First-principles data

With optPBE-vdW, we obtain for NiCoRu2Sr4Si4 in P1 (remark: doubtful: it includes the strain energy of another functional's geometry) a formation energy from the elements of -0.50 eV atom⁻¹.